Simulation summary

DFT-PBE run on hexagonal MnTe finished: density = 6.359 g/cm3; vs experiment: density 6.08 g/cm³ (α, NiAs type, 293 K, X-ray unit cell volume)